With WC, we obtain for NiPtRuW in Pmmm (remark: doubtful: it includes the strain energy of another functional's geometry) a WRu2Ni–WPt2Ni mixing energy (P4/mmm endmembers as reference) of -75.95 meV/atom.